Computed values

[PBEsol] antifluorite Na₂S: G_Hill = 18.30 GPa, polycrystalline Young's modulus (Hill) = 45.46 GPa, elastic stiffness c44 = 17.58 GPa, transverse wave speed c_T in a polycrystalline solid = 3.118 km/s, Θ_D (elastic) = 362.3 K [experiment: C44 21.3 GPa (antifluorite)]
[PET-OMat-S (machine-learned potential)] Ni₂PdRu₂Si₁₀ (space group #160): G_Hill = 25.46 GPa, polycrystalline Young's modulus (Hill) = 72.16 GPa, elastic stiffness c11 = 176.3 GPa, elastic stiffness c12 = 121.7 GPa, elastic stiffness c13 = 133.0 GPa, elastic stiffness c33 = 175.6 GPa